First-principles data

## Ca$_{2}$YSbO$_{6}$ [R-3], 121Sb Mössbauer resonance
DFT-r2SCAN results
Sb Mössbauer shift δ (w.r.t. InSb): 8.45 mm/s
electric quadrupole interaction parameter eQV_zz for antimony: 0.72 mm/s
V$_{zz}$(Sb): -1.65 ×10²¹ V/m²
EFG asymmetry (Sb): 0.00

## InNbO$_{4}$ [C2/m]
DFT-r2SCAN results
band gap pressure coefficient: 10.2 meV/GPa
theoretical V(dE_g/dV): -1.69 eV
theoretical derivative of the smallest direct gap with respect to ln V: -3.25 eV
bulk modulus under hydrostatic loading: 165 GPa
observed: InNbO4 (wolframite, P2/c): bulk modulus 179 GPa